Relaxed structures from a DFT study of a Si dangling bond (backed by three Si, a centre of the Pb family) near the interface of SiO2 on Si0.75Ge0.25(110) strained to Si

They can include metastable forms and reference structures, such as a clean host or a free molecule. Learned potentials proposed many of the starting structures, and made any amorphous part.

A reaction's end (Ge24H8NO73Si128, net moment 1 μB), relaxed in r2SCAN:
234
Lattice="10.8886 0 0 0 11.5491 0 -0.1192 0.8476 31.2664" pbc="T T T"
Si 1.509 4.101 0.548
Si 1.492 0.325 0.617
Si 7.933 2.162 0.63
Si 7.966 6.076 0.631
Si 2.864 6.042 0.676
Si 1.463 7.903 0.653
Si 2.727 9.885 0.7
Si 6.636 0.214 0.85
Si 2.9 2.205 0.769
Si 6.681 4.135 0.834
Si 6.714 8.036 0.841
Si 8.078 9.934 0.807
Si 0.004 0.303 2.502
Si 9.495 2.202 2.451
Si 0.019 4.12 2.452
Si 9.495 6.024 2.461
Ge 0.014 7.95 2.567
Si 9.541 9.924 2.62
Si 4.029 6.048 2.709
Si 3.989 9.905 2.687
Si 5.349 0.247 2.778
Si 4.045 2.18 2.783
Ge 5.401 4.121 2.808
Ge 5.395 7.995 2.789
Si 1.238 0.268 4.536
Si 8.162 2.191 4.462
Si 1.284 4.158 4.485
Si 8.199 6.042 4.491
Si 6.785 0.288 4.613
Ge 2.612 2.197 4.64
Si 2.667 6.045 4.6
Si 1.298 7.94 4.605
Ge 2.644 9.899 4.628
Ge 8.183 9.901 4.6
Si 6.857 4.126 4.655
Si 6.822 7.943 4.667
Si 10.85 0.241 6.503
Ge 9.468 2.169 6.478
Ge -0.021 4.151 6.49
Si 4.08 6.04 6.5
Si 9.495 6.086 6.461
Si -0.026 7.975 6.544
Si 5.457 0.254 6.556
Ge 4.076 2.206 6.584
Si 5.47 4.142 6.552
Si 5.432 7.968 6.565
Si 4.08 9.896 6.557
Si 9.513 9.886 6.576
Ge 8.122 6.061 8.42
Ge 1.344 0.265 8.464
Si 6.792 0.262 8.484
Si 2.701 2.219 8.523
Si 8.126 2.188 8.467
Si 1.333 4.104 8.472
Si 6.775 4.1 8.488
Ge 2.716 6.046 8.471
Si 1.338 7.995 8.47
Si 6.747 8.007 8.518
Si 2.739 9.873 8.495
Si 8.148 9.895 8.494
Si 4.016 2.198 10.45
Si 9.492 2.184 10.391
Si -0.011 4.08 10.4
Si 4.08 6.085 10.43
Ge 9.55 6.062 10.395
Si 0.021 8.018 10.428
Si 9.518 9.899 10.406
Si -0.032 11.817 10.431
Ge 5.409 11.812 10.438
Ge 5.417 4.121 10.453
Si 5.429 7.986 10.474
Si 4.037 9.863 10.458
Si 8.136 2.189 12.322
Si 1.325 4.102 12.338
Si 1.353 11.8 12.347
Si 2.683 2.185 12.376
Si 6.786 4.095 12.407
Ge 2.682 6.065 12.355
Ge 8.138 6.053 12.38
Si 1.31 8.018 12.398
Si 6.742 7.988 12.429
Si 2.716 9.891 12.411
Ge 8.16 9.896 12.378
Si 6.776 11.836 12.397
Si 4.071 2.176 14.282
Ge 9.531 2.222 14.252
Si 5.434 4.081 14.331
Si 0.016 4.158 14.284
Ge 4.107 6.072 14.333
Si 9.543 6.063 14.294
Si -0.023 7.98 14.339
Ge 0.019 11.777 14.334
Si 5.422 11.822 14.326
Si 5.436 8.036 14.396
Si 4.037 9.919 14.392
Si 9.494 9.864 14.362
Si 1.453 4.115 16.147
Si 2.761 2.172 16.218
Ge 8.107 6.053 16.199
Si 6.774 11.824 16.247
Ge 8.22 2.199 16.283
Si 6.752 4.095 16.265
Si 2.736 6.039 16.275
Si 8.098 9.909 16.253
Si 1.349 11.838 16.324
Ge 1.308 7.978 16.361
Si 6.716 8.022 16.387
Si 2.722 9.923 16.383
Si 4.191 2.171 18.082
Si 0.203 4.205 18.072
Si 9.525 5.941 18.074
Si 9.687 2.335 18.195
Si 5.454 4.138 18.239
Si 4.033 6.019 18.214
Si 9.41 9.965 18.171
Si -0.037 11.803 18.242
Si 5.475 11.755 18.197
Si 10.669 7.977 18.259
Si 5.326 7.949 18.357
Si 4.004 9.95 18.384
O 8.642 2.75 19.409
O 8.595 5.501 19.373
H 2.336 1.313 19.462
O 1.141 4.331 19.487
N 2.995 2.099 19.552
H 2.389 2.932 19.6
O 6.381 4.089 19.614
O 3.126 6.06 19.601
O 8.518 10.121 19.56
O 0.919 11.594 19.605
O 6.413 11.746 19.558
O 6.121 7.676 19.801
O 3.145 10.257 19.793
Si 7.965 4.122 19.949
Si 1.93 5.402 20.448
H 3.439 1.991 20.469
Si 0.235 7.933 20.536
Si 7.422 10.87 20.47
Si 1.777 10.614 20.596
O 0.975 6.556 21.028
O 1.04 9.26 21.04
H 9.809 7.968 21.201
Si 6.119 8.194 21.327
O 6.651 9.724 21.316
O 8.258 4.128 21.515
O 8.086 11.905 21.521
O 2.534 4.545 21.676
O 1.993 11.498 21.928
O 4.636 8.217 21.998
O 6.996 7.219 22.3
O 3.098 2.14 22.553
O 4.969 3.999 22.6
Si 3.373 3.734 22.77
Si 7.71 0.842 23.016
O 6.609 2.021 23.021
Si 8.74 4.608 22.959
O 9.198 6.168 23.021
Si 2.101 0.996 23.158
O 9.993 3.729 23.448
Si 8.112 7.284 23.491
O 0.728 1.702 23.634
Si 6.104 3.425 23.629
Si 4.456 8.343 23.605
O 8.43 8.878 23.662
O 9.049 1.289 23.774
O 7.03 11.174 23.797
O 7.394 4.374 23.856
O 3.218 9.296 23.971
Si 10.227 2.303 24.184
O 4.121 6.869 24.214
O 5.831 8.929 24.244
O 2.936 4.06 24.294
Si 7.239 9.718 24.419
O 2.728 11.798 24.448
O 0.805 10.13 24.796
H 0.353 9.288 24.891
O 7.831 6.859 25.05
Si 2.405 10.287 24.965
O 5.347 3.282 25.062
Si 3.905 3.811 25.589
O 10.142 2.546 25.787
Si 3.615 6.714 25.753
O 2.012 6.968 25.846
O 7.601 9.924 25.979
O 10.297 7.174 26.115
O 9.09 4.893 26.327
O 4.013 5.251 26.324
Si 8.82 6.488 26.285
H 6.709 0.719 26.491
O 3.264 2.691 26.534
O 2.865 10.035 26.5
O 4.379 7.867 26.572
Si 0.811 7.043 26.927
Si 9.471 3.45 26.957
Si 6.781 10.9 27.002
O 5.306 10.303 27.169
Si 4.077 9.292 27.282
O 8.13 2.809 27.61
O 8.146 7.048 27.636
O 1.369 1.318 27.789
O 0.881 5.761 27.879
O 1.02 8.316 27.884
Si 2.647 2.284 27.962
O 10.479 3.593 28.216
O 7.478 10.874 28.458
O 9.862 12.034 28.546
O 2.177 3.638 28.722
O 9.689 9.433 28.704
Si 0.795 4.472 28.83
O 3.86 8.901 28.838
O 3.737 1.482 28.85
O 7.371 4.958 28.902
Si 7.449 3.36 28.98
Si 7.424 6.557 28.991
Si 0.536 12.133 28.962
O 5.927 2.838 29.056
O 5.919 7.159 29.068
Si 0.363 9.19 29.059
O 1.115 10.625 29.121
Si 8.938 10.815 29.1
Si 4.767 8 29.846
Si 4.805 2.065 29.917
O 8.303 2.919 30.296
O 8.316 6.98 30.287
O 0.66 1.342 30.387
O 0.55 4.882 30.372
O 0.486 8.516 30.518
O 3.779 6.991 30.642
O 8.875 10.905 30.704
O 5.528 0.907 30.777
H 3.549 10.748 30.824
O 4.003 3.056 30.91
O 5.519 9.009 30.855
H 5.591 5.032 30.98

A reaction's end (Ge24H8NO73Si128, net moment 1 μB), relaxed in r2SCAN:
234
Lattice="10.8886 0 0 0 11.5491 0 -0.1192 0.8476 31.2664" pbc="T T T"
Si 1.51 4.098 0.542
Si 1.497 0.327 0.611
Si 7.939 2.164 0.628
Si 7.973 6.082 0.628
Si 1.468 7.904 0.647
Si 2.865 6.039 0.674
Si 2.731 9.886 0.695
Si 6.638 0.219 0.848
Si 2.903 2.207 0.768
Si 6.69 4.138 0.831
Si 6.718 8.039 0.837
Si 8.081 9.94 0.8
Si 9.502 2.205 2.449
Si 0.011 0.307 2.498
Si 0.024 4.124 2.452
Si 9.502 6.029 2.459
Ge 0.023 7.955 2.566
Si 9.547 9.928 2.614
Si 4.033 6.051 2.707
Si 3.994 9.909 2.684
Si 5.354 0.251 2.776
Si 4.051 2.184 2.781
Ge 5.408 4.126 2.803
Ge 5.4 7.998 2.787
Si 1.244 0.273 4.535
Si 8.167 2.196 4.458
Si 1.291 4.162 4.485
Si 8.207 6.046 4.487
Si 6.791 0.292 4.61
Ge 2.619 2.202 4.638
Si 2.674 6.049 4.598
Si 1.306 7.947 4.605
Ge 2.651 9.905 4.626
Ge 8.191 9.906 4.595
Si 6.862 4.132 4.651
Si 6.83 7.949 4.664
Si 10.857 0.247 6.502
Ge 9.473 2.172 6.473
Si 5.477 4.146 6.549
Ge -0.014 4.153 6.489
Si 4.088 6.045 6.499
Si 9.503 6.09 6.459
Si -0.02 7.982 6.544
Si 5.464 0.26 6.552
Ge 4.082 2.21 6.581
Si 5.44 7.974 6.563
Si 4.088 9.902 6.552
Si 9.518 9.892 6.573
Ge 8.13 6.065 8.417
Ge 1.351 0.271 8.464
Si 6.798 0.268 8.482
Si 2.709 2.223 8.521
Si 8.133 2.192 8.462
Si 1.342 4.11 8.473
Si 6.782 4.105 8.486
Ge 2.725 6.052 8.468
Si 1.345 7.999 8.47
Si 6.755 8.009 8.518
Si 2.745 9.878 8.489
Si 8.153 9.901 8.492
Si 9.496 2.19 10.389
Si -0.006 4.089 10.402
Si 4.084 6.088 10.426
Ge 9.552 6.067 10.391
Si 0.026 8.023 10.425
Si 9.523 9.905 10.408
Si -0.024 11.824 10.436
Ge 5.415 11.819 10.438
Si 4.019 2.205 10.453
Ge 5.426 4.127 10.453
Si 5.437 7.991 10.473
Si 4.043 9.867 10.457
Si 8.146 2.195 12.322
Si 1.322 4.105 12.346
Ge 2.682 6.066 12.347
Si 2.685 2.193 12.378
Si 6.798 4.101 12.406
Ge 8.147 6.06 12.378
Si 1.316 8.024 12.402
Si 6.755 7.997 12.429
Si 2.714 9.905 12.402
Ge 8.175 9.906 12.383
Si 1.352 11.811 12.364
Si 6.786 11.839 12.396
Si 4.078 2.19 14.27
Ge 9.53 2.22 14.261
Si 5.445 4.088 14.325
Si 0.013 4.158 14.295
Ge 4.1 6.069 14.328
Si 9.537 6.072 14.306
Si -0.021 7.985 14.349
Si 5.424 11.831 14.313
Si 5.43 8.032 14.385
Si 4.039 9.921 14.367
Si 9.498 9.872 14.377
Ge 0.034 11.79 14.37
Si 2.828 2.212 16.235
Si 1.464 4.108 16.15
Ge 8.096 6.065 16.206
Si 8.066 9.895 16.243
Si 6.758 11.822 16.247
Ge 8.2 2.192 16.274
Si 6.753 4.104 16.269
Si 2.73 6.045 16.267
Ge 1.308 7.979 16.36
Si 6.679 8.014 16.39
Si 2.731 9.906 16.354
Si 1.434 11.868 16.501
H 2.034 0.53 17.959
Si 0.19 4.19 18.066
Si 9.538 5.957 18.069
Si 4.137 2.194 18.215
Si 9.654 2.329 18.189
Si 5.453 4.129 18.236
Si 4.029 6 18.21
Si 9.36 9.94 18.168
Si 5.45 11.797 18.197
Si 10.685 7.993 18.27
Si 10.773 11.784 18.328
Si 5.275 7.958 18.38
Si 3.976 9.982 18.377
O 8.615 2.782 19.39
O 8.622 5.533 19.379
O 1.059 4.307 19.495
O 6.413 11.732 19.541
N 3.08 2.021 19.569
O 6.388 4.16 19.608
O 3.084 5.996 19.567
O 8.462 10.047 19.555
H 2.308 2.656 19.717
O 3.03 10.27 19.714
O 6.093 7.674 19.807
O 0.628 11.457 19.763
Si 7.965 4.161 19.946
Si 1.904 5.337 20.439
H 3.446 1.695 20.453
Si 7.396 10.847 20.465
Si 0.276 7.921 20.565
Si 1.719 10.616 20.618
O 0.967 6.513 21.019
O 1.12 9.195 21.113
H 9.828 7.967 21.188
Si 6.092 8.189 21.334
O 6.608 9.725 21.327
O 8.274 4.145 21.507
O 8.081 11.879 21.505
O 2.5 4.508 21.683
O 4.609 8.207 22.004
O 1.994 11.476 21.953
O 6.977 7.219 22.307
O 3.119 2.109 22.618
O 4.962 3.999 22.585
Si 3.369 3.707 22.757
Si 7.707 0.841 22.994
O 6.615 2.027 22.99
Si 8.739 4.616 22.958
O 9.19 6.179 23.027
Si 2.096 0.979 23.175
O 9.989 3.737 23.456
Si 8.097 7.288 23.494
O 0.722 1.699 23.637
Si 6.099 3.424 23.606
Si 4.436 8.339 23.61
O 8.408 8.882 23.663
O 9.045 1.292 23.751
O 7.387 4.378 23.843
O 7.022 11.186 23.793
O 3.188 9.273 23.987
Si 10.221 2.301 24.174
O 4.128 6.863 24.225
O 5.807 8.945 24.242
O 2.945 4.074 24.284
Si 7.218 9.728 24.413
O 2.687 11.773 24.483
O 0.775 10.082 24.843
H 0.347 9.224 24.85
O 5.351 3.271 25.046
Si 2.376 10.26 24.983
O 7.823 6.861 25.055
Si 3.91 3.807 25.571
O 10.128 2.537 25.781
Si 3.623 6.701 25.761
O 2.019 6.958 25.859
O 7.577 9.932 25.977
O 10.3 7.167 26.111
O 9.085 4.891 26.33
O 4.024 5.238 26.328
Si 8.82 6.487 26.282
H 6.666 0.722 26.492
O 3.27 2.688 26.525
O 2.856 10.014 26.516
O 4.385 7.853 26.588
Si 9.468 3.444 26.949
Si 0.81 7.039 26.928
Si 6.761 10.904 27.003
O 5.297 10.291 27.207
Si 4.069 9.276 27.293
O 8.129 2.807 27.612
O 8.155 7.05 27.638
O 1.378 1.314 27.786
Si 2.654 2.286 27.95
O 0.87 5.761 27.888
O 1.012 8.31 27.89
O 10.479 3.583 28.21
O 7.478 10.894 28.452
O 9.868 12.041 28.543
O 2.178 3.636 28.717
O 9.684 9.439 28.706
O 3.741 1.489 28.849
Si 0.792 4.464 28.824
O 7.387 4.96 28.916
O 3.848 8.881 28.851
Si 7.456 3.361 28.981
Si 7.435 6.559 28.992
Si 0.542 12.133 28.957
O 5.932 2.848 29.065
O 5.929 7.157 29.077
Si 0.358 9.191 29.058
O 1.114 10.624 29.126
Si 8.937 10.825 29.092
Si 4.771 7.991 29.85
Si 4.808 2.072 29.915
O 8.311 2.916 30.298
O 8.327 6.987 30.289
O 0.665 1.344 30.385
O 0.548 4.868 30.372
O 0.478 8.521 30.522
O 3.794 6.976 30.654
O 8.874 10.917 30.699
O 5.527 0.912 30.78
H 3.558 10.751 30.823
O 4.007 3.062 30.913
O 5.517 9.008 30.859
H 5.598 5.034 30.979

A reaction's end (Ge24H8NO73Si128, net moment 1 μB), relaxed in r2SCAN:
234
Lattice="10.8886 0 0 0 11.5491 0 -0.1192 0.8476 31.2664" pbc="T T T"
Si 1.508 4.101 0.548
Si 1.49 0.325 0.617
Si 7.931 2.162 0.63
Si 7.965 6.076 0.631
Si 2.862 6.042 0.676
Si 1.462 7.903 0.652
Si 2.725 9.885 0.7
Si 6.634 0.214 0.85
Si 2.898 2.205 0.77
Si 6.679 4.135 0.834
Si 6.713 8.036 0.841
Si 8.076 9.934 0.807
Si 0.003 0.303 2.502
Si 9.494 2.202 2.45
Si 0.018 4.119 2.452
Si 9.494 6.023 2.461
Ge 0.013 7.95 2.567
Si 9.54 9.924 2.62
Si 4.028 6.047 2.708
Si 3.988 9.905 2.687
Si 5.348 0.247 2.778
Si 4.044 2.18 2.783
Ge 5.4 4.121 2.808
Ge 5.394 7.994 2.789
Si 1.238 0.268 4.536
Si 8.161 2.19 4.462
Si 1.284 4.157 4.485
Si 8.199 6.041 4.491
Si 6.785 0.287 4.613
Ge 2.611 2.196 4.64
Si 2.667 6.044 4.6
Si 1.297 7.939 4.605
Ge 2.643 9.898 4.628
Ge 8.183 9.9 4.6
Si 6.856 4.126 4.655
Si 6.822 7.943 4.667
Si 10.85 0.24 6.503
Ge 9.468 2.167 6.477
Ge -0.021 4.15 6.49
Si 4.08 6.038 6.5
Si 9.495 6.085 6.461
Si -0.026 7.974 6.544
Si 5.457 0.253 6.556
Ge 4.077 2.205 6.584
Si 5.47 4.141 6.552
Si 5.432 7.967 6.565
Si 4.08 9.894 6.556
Si 9.513 9.885 6.576
Ge 8.123 6.06 8.42
Ge 1.344 0.264 8.463
Si 6.793 0.26 8.484
Si 2.702 2.218 8.523
Si 8.126 2.187 8.466
Si 1.334 4.102 8.472
Si 6.776 4.099 8.488
Ge 2.717 6.045 8.471
Si 1.339 7.994 8.47
Si 6.748 8.005 8.518
Si 2.739 9.872 8.495
Si 8.148 9.894 8.494
Si 4.017 2.197 10.45
Si 9.493 2.183 10.391
Si -0.01 4.079 10.401
Si 4.081 6.084 10.43
Ge 9.551 6.061 10.394
Si 0.022 8.017 10.428
Si 9.518 9.898 10.405
Si -0.031 11.816 10.431
Ge 5.41 11.811 10.438
Ge 5.418 4.12 10.453
Si 5.43 7.985 10.474
Si 4.038 9.861 10.457
Si 8.137 2.188 12.321
Si 1.327 4.101 12.338
Si 1.354 11.8 12.347
Si 2.684 2.184 12.376
Si 6.787 4.094 12.406
Ge 2.683 6.064 12.354
Ge 8.139 6.052 12.38
Si 1.311 8.018 12.398
Si 6.744 7.987 12.429
Si 2.717 9.89 12.411
Ge 8.162 9.895 12.378
Si 6.777 11.835 12.396
Si 4.072 2.176 14.282
Ge 9.532 2.222 14.252
Si 5.435 4.08 14.33
Si 0.017 4.157 14.284
Ge 4.109 6.072 14.333
Si 9.544 6.063 14.295
Si -0.021 7.979 14.339
Ge 0.02 11.777 14.334
Si 5.424 11.822 14.325
Si 5.437 8.036 14.396
Si 4.038 9.918 14.392
Si 9.495 9.863 14.362
Si 1.454 4.115 16.147
Si 2.763 2.171 16.217
Ge 8.108 6.052 16.2
Si 6.775 11.824 16.246
Ge 8.221 2.199 16.282
Si 6.753 4.095 16.264
Si 2.737 6.04 16.274
Si 8.099 9.909 16.252
Si 1.35 11.838 16.324
Ge 1.31 7.978 16.361
Si 6.717 8.022 16.387
Si 2.723 9.923 16.382
Si 4.192 2.171 18.082
Si 0.204 4.205 18.072
Si 9.526 5.941 18.074
Si 9.688 2.335 18.194
Si 5.455 4.138 18.238
Si 4.034 6.019 18.214
Si 9.411 9.965 18.171
Si -0.037 11.803 18.241
Si 5.476 11.755 18.196
Si 10.67 7.978 18.259
Si 5.327 7.949 18.357
Si 4.005 9.95 18.383
O 8.643 2.75 19.409
O 8.597 5.501 19.374
H 2.336 1.312 19.461
O 1.142 4.331 19.487
N 2.996 2.098 19.551
H 2.389 2.931 19.6
O 6.383 4.089 19.613
O 3.127 6.06 19.6
O 8.519 10.121 19.56
O 0.919 11.594 19.605
O 6.415 11.746 19.558
O 6.121 7.676 19.801
O 3.146 10.257 19.792
Si 7.966 4.122 19.949
Si 1.931 5.402 20.447
H 3.439 1.99 20.469
Si 0.236 7.934 20.535
Si 7.423 10.87 20.47
Si 1.777 10.614 20.595
O 0.975 6.556 21.027
O 1.04 9.26 21.039
H 9.81 7.967 21.201
Si 6.119 8.195 21.326
O 6.65 9.725 21.316
O 8.258 4.129 21.515
O 8.086 11.905 21.521
O 2.534 4.546 21.676
O 1.992 11.499 21.927
O 4.636 8.218 21.998
O 6.996 7.219 22.3
O 3.097 2.14 22.553
O 4.968 3.999 22.6
Si 3.372 3.734 22.77
Si 7.709 0.842 23.016
O 6.609 2.021 23.021
Si 8.739 4.608 22.959
O 9.198 6.168 23.021
Si 2.1 0.996 23.157
O 9.993 3.729 23.448
Si 8.112 7.284 23.491
O 0.727 1.702 23.634
Si 6.103 3.424 23.629
Si 4.456 8.343 23.605
O 8.43 8.878 23.662
O 9.048 1.29 23.774
O 7.029 11.174 23.796
O 7.394 4.374 23.856
O 3.218 9.296 23.971
Si 10.226 2.303 24.184
O 4.12 6.869 24.214
O 5.831 8.929 24.244
O 2.936 4.06 24.294
Si 7.238 9.718 24.419
O 2.727 11.797 24.448
O 0.804 10.128 24.795
H 0.354 9.286 24.891
O 7.83 6.859 25.049
Si 2.404 10.286 24.965
O 5.346 3.281 25.062
Si 3.904 3.811 25.589
O 10.141 2.546 25.788
Si 3.615 6.714 25.753
O 2.011 6.967 25.846
O 7.6 9.924 25.98
O 10.296 7.174 26.115
O 9.089 4.894 26.328
O 4.013 5.251 26.324
Si 8.819 6.488 26.285
H 6.708 0.72 26.491
O 3.263 2.691 26.535
O 2.863 10.034 26.499
O 4.378 7.867 26.572
Si 0.81 7.043 26.927
Si 9.469 3.45 26.957
Si 6.779 10.9 27.002
O 5.304 10.304 27.169
Si 4.075 9.292 27.282
O 8.129 2.81 27.61
O 8.145 7.049 27.636
O 1.367 1.318 27.789
O 0.878 5.762 27.88
O 1.018 8.317 27.883
Si 2.645 2.285 27.962
O 10.476 3.593 28.217
O 7.475 10.874 28.458
O 9.86 12.035 28.546
O 2.175 3.638 28.722
O 9.687 9.433 28.704
Si 0.792 4.472 28.83
O 3.859 8.901 28.838
O 3.734 1.483 28.851
O 7.369 4.959 28.902
Si 7.447 3.36 28.98
Si 7.423 6.557 28.991
Si 0.534 12.133 28.962
O 5.925 2.838 29.056
O 5.918 7.159 29.068
Si 0.362 9.191 29.059
O 1.113 10.626 29.121
Si 8.935 10.815 29.1
Si 4.766 8 29.846
Si 4.803 2.066 29.917
O 8.302 2.919 30.296
O 8.315 6.98 30.287
O 0.658 1.343 30.387
O 0.548 4.882 30.372
O 0.484 8.516 30.517
O 3.777 6.991 30.641
O 8.873 10.904 30.704
O 5.526 0.907 30.778
H 3.548 10.748 30.824
O 4.001 3.057 30.911
O 5.517 9.01 30.855
H 5.589 5.032 30.98

A reaction's end (Ge24H8NO73Si128, net moment 1 μB), relaxed in r2SCAN:
234
Lattice="10.8886 0 0 0 11.5491 0 -0.1192 0.8476 31.2664" pbc="T T T"
Si 1.512 4.101 0.542
Si 1.494 0.327 0.615
Si 7.933 2.163 0.631
Si 7.966 6.083 0.628
Si 1.465 7.903 0.643
Si 2.865 6.042 0.673
Si 2.727 9.886 0.699
Si 6.631 0.217 0.843
Si 2.9 2.207 0.768
Si 6.684 4.138 0.832
Si 6.711 8.04 0.834
Si 8.076 9.939 0.797
Si 0.019 4.123 2.449
Si 0.004 0.305 2.5
Si 9.495 2.204 2.452
Si 9.495 6.027 2.461
Ge 0.016 7.953 2.562
Si 9.539 9.926 2.613
Si 4.03 6.051 2.707
Si 3.988 9.907 2.689
Si 5.348 0.249 2.774
Si 4.047 2.184 2.781
Ge 5.404 4.125 2.807
Ge 5.396 7.998 2.787
Si 1.237 0.272 4.538
Si 8.16 2.194 4.462
Si 1.284 4.16 4.483
Si 8.2 6.045 4.491
Si 6.784 0.289 4.61
Ge 2.613 2.2 4.638
Si 2.667 6.047 4.597
Si 1.297 7.944 4.604
Ge 2.643 9.902 4.631
Ge 8.185 9.904 4.595
Si 6.856 4.13 4.657
Si 6.824 7.947 4.665
Si 10.85 0.245 6.506
Ge 9.464 2.169 6.478
Ge -0.023 4.149 6.488
Si 4.079 6.041 6.499
Si 9.494 6.087 6.465
Si 10.861 7.978 6.545
Si 5.456 0.256 6.553
Ge 4.074 2.207 6.584
Si 5.469 4.143 6.555
Si 5.432 7.97 6.564
Si 4.079 9.898 6.558
Si 9.511 9.889 6.573
Ge 8.121 6.059 8.426
Ge 1.342 0.266 8.47
Si 6.787 0.262 8.484
Si 2.7 2.219 8.524
Si 8.122 2.187 8.467
Si 1.332 4.104 8.473
Si 6.771 4.099 8.497
Ge 2.716 6.046 8.467
Si 1.336 7.991 8.473
Si 6.745 8.003 8.52
Si 2.735 9.871 8.497
Si 8.143 9.895 8.49
Si 9.486 2.183 10.395
Si -0.015 4.081 10.403
Si 4.073 6.079 10.426
Ge 9.54 6.057 10.404
Si 0.016 8.013 10.429
Si 9.514 9.895 10.405
Si -0.036 11.816 10.439
Ge 5.401 11.81 10.44
Si 4.008 2.198 10.458
Ge 5.416 4.12 10.468
Si 5.425 7.982 10.475
Si 4.029 9.859 10.468
Si 8.133 2.188 12.328
Si 1.311 4.095 12.347
Ge 2.674 6.054 12.348
Si 2.675 2.182 12.386
Si 6.782 4.089 12.429
Ge 8.135 6.046 12.396
Si 1.303 8.008 12.409
Si 6.745 7.985 12.428
Si 2.699 9.893 12.419
Ge 8.161 9.893 12.373
Si 1.335 11.802 12.369
Si 6.777 11.828 12.393
Si 4.068 2.166 14.281
Ge 9.504 2.216 14.275
Si 0.002 4.146 14.296
Si 9.512 6.049 14.336
Ge 4.102 6.058 14.322
Si 5.423 11.817 14.314
Si 5.433 4.067 14.358
Si -0.039 7.968 14.354
Si 5.428 8.021 14.385
Si 4.038 9.911 14.381
Si 9.485 9.855 14.358
Ge 0.007 11.777 14.367
Si 1.478 4.098 16.13
Si 2.784 2.157 16.223
Si 2.728 6.048 16.248
Si 8.073 9.877 16.231
Si 6.772 11.803 16.238
Ge 8.184 2.193 16.307
Si 6.679 4.068 16.347
Ge 8.061 6.019 16.251
Si 1.363 11.837 16.349
Ge 1.304 7.98 16.357
Si 6.688 7.999 16.382
Si 2.724 9.916 16.367
Si 0.217 4.191 18.042
Si 9.561 5.95 18.075
Si 9.391 9.956 18.137
Si 4.072 2.062 18.192
Si 9.706 2.311 18.183
Si 3.998 6.068 18.204
Si 5.484 11.757 18.189
Si 10.688 7.994 18.264
Si -0.04 11.77 18.263
Si 5.334 4.122 18.432
Si 5.303 7.969 18.363
Si 3.993 9.968 18.383
O 8.727 2.745 19.435
O 8.731 5.51 19.435
N 2.945 1.778 19.468
H 4.194 3.943 19.485
O 1.109 4.305 19.459
O 2.984 6.17 19.512
O 8.513 10.098 19.533
O 6.433 11.736 19.541
H 2.219 2.47 19.614
O 6.509 4.131 19.589
O 3.092 10.227 19.748
O 0.7 11.401 19.684
O 6.118 7.679 19.792
Si 8.064 4.129 19.965
H 3.33 1.534 20.372
Si 1.9 5.377 20.406
Si 7.436 10.861 20.457
Si 0.265 7.92 20.564
Si 1.753 10.59 20.603
O 0.902 6.487 21.024
O 1.141 9.176 21.106
H 9.817 8.007 21.183
Si 6.125 8.194 21.321
O 6.664 9.72 21.31
O 8.333 4.103 21.533
O 8.105 11.893 21.505
O 2.562 4.563 21.629
O 1.983 11.476 21.933
O 4.642 8.225 21.989
O 7 7.218 22.297
O 3.097 2.131 22.55
O 4.985 3.994 22.565
Si 3.385 3.722 22.712
Si 7.725 0.846 22.995
O 6.621 2.019 22.994
Si 8.767 4.609 22.98
O 9.206 6.175 23.033
Si 2.104 0.99 23.145
O 10.021 3.751 23.502
Si 8.111 7.283 23.493
O 0.734 1.694 23.642
Si 6.11 3.422 23.599
Si 4.459 8.349 23.595
O 8.431 8.876 23.666
O 9.056 1.306 23.757
O 7.4 4.372 23.844
O 7.048 11.18 23.786
O 3.216 9.291 23.968
Si 10.24 2.301 24.192
O 2.952 4.074 24.242
O 4.131 6.875 24.204
O 5.83 8.943 24.239
Si 7.242 9.725 24.412
O 2.729 11.796 24.446
H 0.381 9.256 24.795
O 0.806 10.116 24.812
O 5.349 3.275 25.033
Si 2.407 10.286 24.958
O 7.824 6.856 25.052
Si 3.902 3.811 25.541
Si 3.618 6.709 25.737
O 10.142 2.523 25.802
O 2.014 6.969 25.836
O 7.598 9.933 25.975
O 10.297 7.166 26.108
O 9.088 4.887 26.33
O 4.011 5.243 26.298
Si 8.82 6.483 26.28
H 6.677 0.72 26.486
O 3.253 2.699 26.499
O 2.876 10.035 26.494
O 4.379 7.855 26.573
Si 0.813 7.046 26.915
Si 9.475 3.443 26.956
Si 6.775 10.903 26.999
O 5.314 10.283 27.197
Si 4.076 9.281 27.278
O 8.135 2.807 27.62
O 8.154 7.047 27.636
O 1.38 1.322 27.783
Si 2.656 2.296 27.933
O 0.883 5.771 27.879
O 1.018 8.321 27.873
O 10.483 3.596 28.216
O 7.486 10.896 28.451
O 9.873 12.044 28.547
O 2.186 3.645 28.705
O 9.692 9.442 28.703
O 3.751 1.5 28.826
Si 0.802 4.476 28.818
O 3.85 8.886 28.837
O 7.391 4.963 28.922
Si 7.461 3.364 28.986
Si 7.434 6.561 28.991
Si 0.367 9.195 29.048
Si 0.548 12.138 28.955
O 5.937 2.854 29.071
O 5.926 7.157 29.073
O 1.122 10.629 29.12
Si 8.943 10.827 29.092
Si 4.767 7.995 29.841
Si 4.806 2.074 29.907
O 8.314 2.917 30.304
O 8.323 6.993 30.29
O 0.671 1.346 30.385
O 0.56 4.88 30.366
O 0.489 8.52 30.51
O 3.787 6.984 30.647
O 8.876 10.914 30.7
O 5.521 0.912 30.774
H 3.556 10.752 30.829
O 3.998 3.057 30.907
O 5.513 9.01 30.854
H 5.588 5.031 30.984
